Calculated properties

compound & system & functional & remark & result \\
\hline
SiO$_2$ on (110)-oriented Si & Si atom (bonded to 1 O at 1.65 Å and 3 Si at 2.33 to 2.38 Å; bonded to the added O; 0.8 Å into the Si from the interface) at interstitial O (charge 0; 0.7 Å into the Si from the interface) in a stack & PBEsol ΔSCF on HSE06 geometries & atoms' shifts narrowly missed their lab check; one small model of the interface; the frozen core made Si's shifts 12% too large in test molecules & ΔE$_B$(Si 2p) referenced to the mean E$_B$ inside the Si without the defect 0.49 eV; Si 2p initial-state shift with respect to the average binding energy in the interior of the silicon without the defect 0.04 eV; final-state relaxation part of the Si 2p chemical shift vs. the average line inside defect-free silicon 0.45 eV \\
nitrided SiO2 on the polar faces of 4H-SiC & Si atom (bonded to 4 O at 1.61 to 1.75 Å; 2.5 Å from the defect's centre; 4.6 Å into the amorphous SiO2 from the interface at the Si face (0001) of 4H-SiC) at an O vacancy (charge +1; spin moment 1 μB; 5.4 Å into the amorphous SiO2 from the interface at the C face (000-1) of 4H-SiC) in a stack & r2SCAN ΔSCF on HSE06 geometries & atoms' shifts narrowly missed their lab check; one small model of the interface; the mean of any spin-split line; the carrier is trapped on other atoms nearby; the frozen core made Si's shifts 12% too large in test molecules; includes this model's interface dipole; not converged with the cell's size & Si 2p CLS vs. the mean BE inside defect-free 4H-SiC 4.43 eV \\